Compound & Symmetry & Case & Functional & Remark & Electron affinity [eV] & observed \\
\hline
disodium telluride (0 1 0) & Pnma, no. 62 & 9.6 Å thick & r²SCAN & - & 2.20 & - \\
Sc$_{2}$AlN$_{3}$ (0 0 1) & Cmcm, no. 63 & 8.7 Å thick & LDA & - & 3.33 & - \\
tetragonal germanium(IV) oxide (0 0 1) & - & 5.8 Å thick & PBE & - & 5.83 & - \\
InAlCTe (11-20) & R3m, no. 160 & 7.7 Å thick & revTPSS & - & 3.81 & - \\
GeSb$_{2}$S$_{2}$Te$_{2}$ & R3m, no. 160 & freestanding sheet, thickness of 2 layers & LDA & doubtful & 6.13 & - \\
WSSe & R3m, no. 160 & freestanding sheet, thickness of 3 layers & WC & doubtful & 3.40 & - \\
wurtzite AlN & P63mc & (10-10) surface, 8.1 Å film & PBE+D3 & - & 2.95 & AlN (P63mc): electron affinity 1.9 eV \\
ordered Cd$_{0.5}$Hg$_{0.5}$Se$_{0.5}$Te$_{0.5}$ (11-20) & P3m1, no. 156 & 4.5 Å thick & PBEsol+D3(BJ) & - & 3.43 & - \\